Calculated properties

α-Al2O3 in R-3c, ruthenium substituting for aluminum, charge -2, spin 1/2, about C1 symmetry, nucleus: Ru with 6 O at 2.10 to 2.30 Å, part of the defect and with the most spin; r²SCAN on HSE06 geometries (remark: transition-metal guests' couplings missed their lab check; this charge is never the stable one; the orbital term is left out, and may be large); ¹⁰¹Ru isotropic hyperfine constant 72.1 MHz; ¹⁰¹Ru uniaxial hyperfine parameter (A∥ − A_iso)/2 -33.8 MHz
OH–Si(111) with 100% coverage of the atop sites, Br atom (no bond to the surface; accepting 3 H bonds from O) of reacted HBr (split into Br (with no bond to the surface) and H (on O)), surface coverage 0.87 nm⁻²; HSE06 ΔSCF on r²SCAN+rVV10 geometries (remark: not checked against measurements; an idealized termination; other products may be lower); Br 3d5/2 binding energy minus that of Br bonded to H in gaseous HBr -4.51 eV
a-Ga-Zn-O (Ga:Zn = 1:1) containing an O_i defect, at a site where it rests at charge 0 as a peroxide ion, with O bonded to Zn at 1.96 Å, Zn at 2.07 Å, and O bonded to Zn at 2.03 Å, Zn at 2.16 Å, Zn at 2.19 Å, Zn at 2.42 Å; r2SCAN (remark: a learned potential made the glass; not checked against measurements, and a related check on crystals missed; a single hole may be bound too weakly; one site in one model; may include the glass's own relaxation; a lower form of another sort isn't counted); Ec − ε(-/0) 1.32 eV; Ec − ε(2-/-) 1.44 eV; ε(-/0) − Ev 0.22 eV; ε(2-/-) − Ev 0.09 eV
amorphous In-Zn-O with In:Zn = 2:1, In atom (bonded to 5 O at 2.05 to 2.27 Å), quenched, defect-free, sample ID 8; r²SCAN with semicore states (remark: such values missed their lab check, which had only other elements; a learned potential made the glass); ¹¹⁵In C_Q 218 MHz